Na2AuGaF6 (C2/m), +0.5% biaxial strain in the (100) plane
functional: r2SCAN
remark: doubtful
reciprocal of the direction-averaged inverse hole effective mass: 5.078 mₑ

Ag2YbP2 (No. 164)
functional: r2SCAN
elastic stiffness c33: 117.0 GPa
elastic stiffness c44: 38.26 GPa
ν_VRH: 0.316
polycrystalline longitudinal elastic wave velocity vl: 4.107 km s⁻¹
shear sound speed (polycrystalline): 2.131 km s⁻¹
elastic-constant Debye temperature TD: 264.0 K

CoPd2Re (No. 139)
functional: r2SCAN
elastic-constant Debye temperature TD: 398.1 K

cesium tetrafluoromanganate(II) (No. 139)
functional: HSE06
modulus of rigidity (Hill average): 14.57 GPa
Young's modulus E in the Hill approximation: 37.94 GPa
maximum local spin moment: 4.433 μB
ν_VRH: 0.302
polycrystalline longitudinal elastic wave velocity vl: 3.316 km s⁻¹
shear sound speed (polycrystalline): 1.767 km s⁻¹